r2SCAN+rVV10 gives a (021)-oriented surface of orthorhombic IrRu2 (space group Cmcm, no. 63) a surface energy of 3.69 J/m².
r2SCAN gives the (111) surface of La3Ni4Ga4 (space group I-43m) a surface energy of 1.31 J/m².
r2SCAN predicts that a (01-18)-oriented surface of rhombohedral CuHf6N4 (space group R-3m, no. 166) has a surface energy of 1.83 J/m².
r2SCAN+U+rVV10 predicts that a (100)-oriented surface of Al2MnO4 spinel has a surface energy of 1.69 J/m².